1. Ca4SnSe5 in C2/m, No. 12, conduction electrons: HSE06 + SOC Seebeck coefficient (1e+18 cm⁻³ doping, 300 K) -490 μV K⁻¹, Seebeck coefficient (1e+19 cm⁻³ doping, 300 K) -297 μV K⁻¹, Seebeck coefficient (1e+20 cm⁻³ doping, 300 K) -125 μV K⁻¹, Seebeck coefficient (1e+21 cm⁻³ doping, 300 K) -39 μV K⁻¹
2. Ta3O7F in Cmmm, No. 65, conduction electrons: r2SCAN + SOC Seebeck coefficient (1e+18 cm⁻³ doping, 300 K) -536 μV K⁻¹, Seebeck coefficient (1e+19 cm⁻³ doping, 300 K) -340 μV K⁻¹, Seebeck coefficient (1e+20 cm⁻³ doping, 300 K) -161 μV K⁻¹, Seebeck coefficient (1e+21 cm⁻³ doping, 300 K) -38 μV K⁻¹
3. tetragonal BiOBr in P4/nmm, holes: HSE06 + SOC Seebeck coefficient (1e+18 cm⁻³ doping, 300 K) 653 μV K⁻¹, Seebeck coefficient (1e+19 cm⁻³ doping, 300 K) 455 μV K⁻¹, Seebeck coefficient (1e+20 cm⁻³ doping, 300 K) 264 μV K⁻¹, Seebeck coefficient (1e+21 cm⁻³ doping, 300 K) 118 μV K⁻¹
4. InAsSe3 in Cmc21, No. 36, conduction electrons: r2SCAN + SOC (remark: The undoped crystal's own electrons and holes change the coefficient by 10 μV/K or more up to 10¹⁸ per cm³ at 900 K, and the second set's often at heavier doping and lower temperature too. Those values hang on the gap, and on giving electrons and holes the same relaxation time. r2SCAN usually makes a gap too narrow. HSE06 gives these bands a gap of 1.12 eV) Seebeck coefficient (1e+18 cm⁻³ doping, 300 K) -344 μV K⁻¹, Seebeck coefficient (1e+19 cm⁻³ doping, 300 K) -179 μV K⁻¹, Seebeck coefficient (1e+20 cm⁻³ doping, 300 K) -101 μV K⁻¹, Seebeck coefficient (1e+21 cm⁻³ doping, 300 K) -46 μV K⁻¹
5. BiPdSbO6 in P-31c, No. 163, mobile holes (h⁺): HSE06 + SOC Seebeck coefficient (1e+18 cm⁻³ doping, 300 K) 385 μV K⁻¹, Seebeck coefficient (1e+19 cm⁻³ doping, 300 K) 201 μV K⁻¹, Seebeck coefficient (1e+20 cm⁻³ doping, 300 K) 106 μV K⁻¹, Seebeck coefficient (1e+21 cm⁻³ doping, 300 K) 81 μV K⁻¹
6. YBiSn2O7 in Imma, No. 74, mobile holes (h⁺): r2SCAN + SOC Seebeck coefficient (1e+18 cm⁻³ doping, 300 K) 540 μV K⁻¹, Seebeck coefficient (1e+19 cm⁻³ doping, 300 K) 344 μV K⁻¹, Seebeck coefficient (1e+20 cm⁻³ doping, 300 K) 162 μV K⁻¹, Seebeck coefficient (1e+21 cm⁻³ doping, 300 K) 54 μV K⁻¹
7. Nb2Rh2GaSb in I-42d, No. 122, mobile holes (h⁺): HSE06 + SOC Seebeck coefficient (1e+18 cm⁻³ doping, 300 K) 485 μV K⁻¹, Seebeck coefficient (1e+19 cm⁻³ doping, 300 K) 290 μV K⁻¹, Seebeck coefficient (1e+20 cm⁻³ doping, 300 K) 122 μV K⁻¹, Seebeck coefficient (1e+21 cm⁻³ doping, 300 K) 48 μV K⁻¹
8. rhombohedral cesium lead fluoride, mobile holes (h⁺): r2SCAN + SOC Seebeck coefficient (1e+18 cm⁻³ doping, 300 K) 456 μV K⁻¹, Seebeck coefficient (1e+19 cm⁻³ doping, 300 K) 261 μV K⁻¹, Seebeck coefficient (1e+20 cm⁻³ doping, 300 K) 95 μV K⁻¹, Seebeck coefficient (1e+21 cm⁻³ doping, 300 K) 28 μV K⁻¹
9. NaEr(PO4)F in C2/m, electrons: HSE06 Seebeck coefficient (1e+18 cm⁻³ doping, 300 K) -404 μV K⁻¹, Seebeck coefficient (1e+19 cm⁻³ doping, 300 K) -212 μV K⁻¹, Seebeck coefficient (1e+20 cm⁻³ doping, 300 K) -67 μV K⁻¹
10. Sm2(CN2)3 in C2/m, No. 12, conduction electrons: HSE06 Seebeck coefficient (1e+18 cm⁻³ doping, 300 K) -593 μV K⁻¹, Seebeck coefficient (1e+19 cm⁻³ doping, 300 K) -395 μV K⁻¹, Seebeck coefficient (1e+20 cm⁻³ doping, 300 K) -201 μV K⁻¹, Seebeck coefficient (1e+21 cm⁻³ doping, 300 K) -38 μV K⁻¹
11. BaSn2 in P-3m1, No. 164, conduction electrons: r2SCAN + SOC (remark: The undoped crystal's own electrons and holes change the coefficient by 10 μV/K or more up to 10²⁰ per cm³ at 300 K, up to 10²⁰ at 600 K and up to 10²⁰ at 900 K, and the second set's often at heavier doping and lower temperature too. Those values, of which some even have their sign reversed, hang on the overlap, and on giving electrons and holes the same relaxation time. r2SCAN can close a real gap. HSE06 gives these bands no gap) Seebeck coefficient (1e+18 cm⁻³ doping, 300 K) 56 μV K⁻¹, Seebeck coefficient (1e+19 cm⁻³ doping, 300 K) 20 μV K⁻¹, Seebeck coefficient (1e+20 cm⁻³ doping, 300 K) -116 μV K⁻¹, Seebeck coefficient (1e+21 cm⁻³ doping, 300 K) -41 μV K⁻¹
12. CuCoZrS4 in Imma, electrons: r2SCAN + SOC (remark: The undoped crystal's own electrons and holes change the coefficient by 10 μV/K or more up to 10¹⁸ per cm³ at 300 K, up to 10²⁰ at 600 K and up to 10²⁰ at 900 K, and the second set's often at heavier doping and lower temperature too. Those values hang on the gap, and on giving electrons and holes the same relaxation time. r2SCAN usually makes a gap too narrow) Seebeck coefficient (1e+18 cm⁻³ doping, 300 K) -536 μV K⁻¹, Seebeck coefficient (1e+19 cm⁻³ doping, 300 K) -381 μV K⁻¹, Seebeck coefficient (1e+20 cm⁻³ doping, 300 K) -196 μV K⁻¹, Seebeck coefficient (1e+21 cm⁻³ doping, 300 K) -75 μV K⁻¹
13. CaSnO3 in Cmcm, holes: r2SCAN + SOC Seebeck coefficient (1e+18 cm⁻³ doping, 300 K) 787 μV K⁻¹, Seebeck coefficient (1e+19 cm⁻³ doping, 300 K) 589 μV K⁻¹, Seebeck coefficient (1e+20 cm⁻³ doping, 300 K) 393 μV K⁻¹, Seebeck coefficient (1e+21 cm⁻³ doping, 300 K) 207 μV K⁻¹
14. SrSnOTe in Pnma, No. 62, mobile holes (h⁺): HSE06 + SOC Seebeck coefficient (1e+18 cm⁻³ doping, 300 K) 470 μV K⁻¹, Seebeck coefficient (1e+19 cm⁻³ doping, 300 K) 273 μV K⁻¹, Seebeck coefficient (1e+20 cm⁻³ doping, 300 K) 100 μV K⁻¹, Seebeck coefficient (1e+21 cm⁻³ doping, 300 K) 23 μV K⁻¹
15. Rh2Se3 in Pbcn, No. 60, conduction electrons: r2SCAN + SOC (remark: The undoped crystal's own electrons and holes change the coefficient by 10 μV/K or more up to 10²⁰ per cm³ at 300 K, up to 10²¹ at 600 K and up to 10²¹ at 900 K, and the second set's often at heavier doping and lower temperature too. Those values hang on the overlap, and on giving electrons and holes the same relaxation time. r2SCAN can close a real gap. HSE06 gives these bands a gap of 0.20 eV) Seebeck coefficient (1e+18 cm⁻³ doping, 300 K) -15 μV K⁻¹, Seebeck coefficient (1e+19 cm⁻³ doping, 300 K) -17 μV K⁻¹, Seebeck coefficient (1e+20 cm⁻³ doping, 300 K) -35 μV K⁻¹, Seebeck coefficient (1e+21 cm⁻³ doping, 300 K) -56 μV K⁻¹
16. K2PtH4 in P42/mnm, No. 136, conduction electrons: HSE06 + SOC Seebeck coefficient (1e+18 cm⁻³ doping, 300 K) -624 μV K⁻¹, Seebeck coefficient (1e+19 cm⁻³ doping, 300 K) -426 μV K⁻¹, Seebeck coefficient (1e+20 cm⁻³ doping, 300 K) -238 μV K⁻¹, Seebeck coefficient (1e+21 cm⁻³ doping, 300 K) -79 μV K⁻¹
17. Cu2HgIn2S5 in Cm, No. 8, conduction electrons: HSE06 + SOC Seebeck coefficient (1e+18 cm⁻³ doping, 300 K) -230 μV K⁻¹, Seebeck coefficient (1e+19 cm⁻³ doping, 300 K) -83 μV K⁻¹, Seebeck coefficient (1e+20 cm⁻³ doping, 300 K) -24 μV K⁻¹
18. TlSbP2S6 in P21, No. 4, conduction electrons: HSE06 + SOC Seebeck coefficient (1e+18 cm⁻³ doping, 300 K) -534 μV K⁻¹, Seebeck coefficient (1e+19 cm⁻³ doping, 300 K) -341 μV K⁻¹, Seebeck coefficient (1e+20 cm⁻³ doping, 300 K) -178 μV K⁻¹, Seebeck coefficient (1e+21 cm⁻³ doping, 300 K) -66 μV K⁻¹
19. SmMgTl in P-62m, No. 189, mobile holes (h⁺): r2SCAN + SOC (remark: The undoped crystal's own electrons and holes change the coefficient by 10 μV/K or more up to 10²⁰ per cm³ at 300 K, up to 10²⁰ at 600 K and up to 10²¹ at 900 K, and the second set's often at heavier doping and lower temperature too. Those values, of which some even have their sign reversed, hang on the overlap, and on giving electrons and holes the same relaxation time. r2SCAN can close a real gap. In the DFT code and without spin-orbit coupling, HSE06 gives these bands no gap) Seebeck coefficient (1e+18 cm⁻³ doping, 300 K) -40 μV K⁻¹, Seebeck coefficient (1e+19 cm⁻³ doping, 300 K) -40 μV K⁻¹, Seebeck coefficient (1e+20 cm⁻³ doping, 300 K) -28 μV K⁻¹, Seebeck coefficient (1e+21 cm⁻³ doping, 300 K) 28 μV K⁻¹
20. ThTi2O6 (thorium titanate) in C2/c, No. 15, conduction electrons: HSE06 + SOC Seebeck coefficient (1e+18 cm⁻³ doping, 300 K) -747 μV K⁻¹, Seebeck coefficient (1e+19 cm⁻³ doping, 300 K) -548 μV K⁻¹, Seebeck coefficient (1e+20 cm⁻³ doping, 300 K) -352 μV K⁻¹, Seebeck coefficient (1e+21 cm⁻³ doping, 300 K) -166 μV K⁻¹
21. Li2W2O7 (lithium ditungstate) in P-1, No. 2, conduction electrons: r2SCAN + SOC (remark: The electrons are so heavy that they may hop rather than move in bands, which the calculation assumes) Seebeck coefficient (1e+18 cm⁻³ doping, 300 K) -700 μV K⁻¹, Seebeck coefficient (1e+19 cm⁻³ doping, 300 K) -502 μV K⁻¹, Seebeck coefficient (1e+20 cm⁻³ doping, 300 K) -306 μV K⁻¹, Seebeck coefficient (1e+21 cm⁻³ doping, 300 K) -123 μV K⁻¹
22. Cd2ZnTe3 in Cc, No. 9, conduction electrons: HSE06 + SOC Seebeck coefficient (1e+18 cm⁻³ doping, 300 K) -209 μV K⁻¹, Seebeck coefficient (1e+19 cm⁻³ doping, 300 K) -70 μV K⁻¹
23. La2Ti2O5Se2 in C2/m, holes: r2SCAN + SOC (remark: The undoped crystal's own electrons and holes change the coefficient by 10 μV/K or more up to 10¹⁸ per cm³ at 900 K, and the second set's often at heavier doping and lower temperature too. Those values hang on the gap, and on giving electrons and holes the same relaxation time. r2SCAN usually makes a gap too narrow. HSE06 gives these bands a gap of 1.50 eV) Seebeck coefficient (1e+18 cm⁻³ doping, 300 K) 480 μV K⁻¹, Seebeck coefficient (1e+19 cm⁻³ doping, 300 K) 282 μV K⁻¹, Seebeck coefficient (1e+20 cm⁻³ doping, 300 K) 93 μV K⁻¹, Seebeck coefficient (1e+21 cm⁻³ doping, 300 K) 32 μV K⁻¹
24. HoNiBi in F-43m, holes: r2SCAN + SOC (remark: The undoped crystal's own electrons and holes change the coefficient by 10 μV/K or more up to 10¹⁸ per cm³ at 300 K, up to 10¹⁹ at 600 K and up to 10²⁰ at 900 K, and the second set's often at heavier doping and lower temperature too. Those values, of which some even have their sign reversed, hang on the gap, and on giving electrons and holes the same relaxation time. In the DFT code and without spin-orbit coupling, HSE06 gives these bands a gap of 0.30 eV) Seebeck coefficient (1e+18 cm⁻³ doping, 300 K) 347 μV K⁻¹, Seebeck coefficient (1e+19 cm⁻³ doping, 300 K) 248 μV K⁻¹, Seebeck coefficient (1e+20 cm⁻³ doping, 300 K) 94 μV K⁻¹, Seebeck coefficient (1e+21 cm⁻³ doping, 300 K) 27 μV K⁻¹
25. CuHg2BS4 in I-4, No. 82, conduction electrons: r2SCAN + SOC (remark: The undoped crystal's own electrons and holes change the coefficient by 10 μV/K or more up to 10¹⁸ per cm³ at 600 K and up to 10¹⁹ at 900 K, and the second set's often at heavier doping and lower temperature too. Those values hang on the gap, and on giving electrons and holes the same relaxation time. r2SCAN usually makes a gap too narrow. HSE06 gives these bands a gap of 1.27 eV) Seebeck coefficient (1e+18 cm⁻³ doping, 300 K) -228 μV K⁻¹, Seebeck coefficient (1e+19 cm⁻³ doping, 300 K) -84 μV K⁻¹, Seebeck coefficient (1e+20 cm⁻³ doping, 300 K) -40 μV K⁻¹
26. K4I2O9 (potassium dimesoperiodate) in P63/mmc, No. 194, conduction electrons: HSE06 + SOC Seebeck coefficient (1e+18 cm⁻³ doping, 300 K) -442 μV K⁻¹, Seebeck coefficient (1e+19 cm⁻³ doping, 300 K) -248 μV K⁻¹, Seebeck coefficient (1e+20 cm⁻³ doping, 300 K) -86 μV K⁻¹, Seebeck coefficient (1e+21 cm⁻³ doping, 300 K) -19 μV K⁻¹
27. Ba3Ti2O7 in Fmm2, holes: r2SCAN + SOC (remark: The holes are so heavy that they may hop rather than move in bands, which the calculation assumes) Seebeck coefficient (1e+18 cm⁻³ doping, 300 K) 787 μV K⁻¹, Seebeck coefficient (1e+19 cm⁻³ doping, 300 K) 588 μV K⁻¹, Seebeck coefficient (1e+20 cm⁻³ doping, 300 K) 390 μV K⁻¹, Seebeck coefficient (1e+21 cm⁻³ doping, 300 K) 193 μV K⁻¹
28. half-Heusler ScPtSb, mobile holes (h⁺): r2SCAN + SOC (remark: The undoped crystal's own electrons and holes change the coefficient by 10 μV/K or more up to 10¹⁸ per cm³ at 600 K and up to 10¹⁹ at 900 K, and the second set's often at heavier doping and lower temperature too. Those values hang on the gap, and on giving electrons and holes the same relaxation time. HSE06 gives these bands a gap of 0.79 eV) Seebeck coefficient (1e+18 cm⁻³ doping, 300 K) 426 μV K⁻¹, Seebeck coefficient (1e+19 cm⁻³ doping, 300 K) 234 μV K⁻¹, Seebeck coefficient (1e+20 cm⁻³ doping, 300 K) 85 μV K⁻¹, Seebeck coefficient (1e+21 cm⁻³ doping, 300 K) 26 μV K⁻¹
29. BaSn3O4 in P-62c, No. 190, conduction electrons: r2SCAN + SOC Seebeck coefficient (1e+18 cm⁻³ doping, 300 K) -434 μV K⁻¹, Seebeck coefficient (1e+19 cm⁻³ doping, 300 K) -245 μV K⁻¹, Seebeck coefficient (1e+20 cm⁻³ doping, 300 K) -115 μV K⁻¹, Seebeck coefficient (1e+21 cm⁻³ doping, 300 K) -67 μV K⁻¹
30. Ba2RuH6 in Fm-3m, electrons: HSE06 + SOC Seebeck coefficient (1e+18 cm⁻³ doping, 300 K) -694 μV K⁻¹, Seebeck coefficient (1e+19 cm⁻³ doping, 300 K) -496 μV K⁻¹, Seebeck coefficient (1e+20 cm⁻³ doping, 300 K) -299 μV K⁻¹, Seebeck coefficient (1e+21 cm⁻³ doping, 300 K) -109 μV K⁻¹
31. Ag3VSe2S2 in Cmm2, electrons: r2SCAN + SOC (remark: The undoped crystal's own electrons and holes change the coefficient by 10 μV/K or more up to 10¹⁸ per cm³ at 600 K and up to 10²⁰ at 900 K, and the second set's often at heavier doping and lower temperature too. Those values, of which some even have their sign reversed, hang on the gap, and on giving electrons and holes the same relaxation time. r2SCAN usually makes a gap too narrow. HSE06 gives these bands a gap of 1.57 eV; The electrons are so heavy that they may hop rather than move in bands, which the calculation assumes) Seebeck coefficient (1e+18 cm⁻³ doping, 300 K) -825 μV K⁻¹, Seebeck coefficient (1e+19 cm⁻³ doping, 300 K) -627 μV K⁻¹, Seebeck coefficient (1e+20 cm⁻³ doping, 300 K) -429 μV K⁻¹, Seebeck coefficient (1e+21 cm⁻³ doping, 300 K) -233 μV K⁻¹
32. stannite copper zinc silicon selenide, mobile holes (h⁺): HSE06 + SOC Seebeck coefficient (1e+18 cm⁻³ doping, 300 K) 464 μV K⁻¹, Seebeck coefficient (1e+19 cm⁻³ doping, 300 K) 280 μV K⁻¹, Seebeck coefficient (1e+20 cm⁻³ doping, 300 K) 138 μV K⁻¹, Seebeck coefficient (1e+21 cm⁻³ doping, 300 K) 59 μV K⁻¹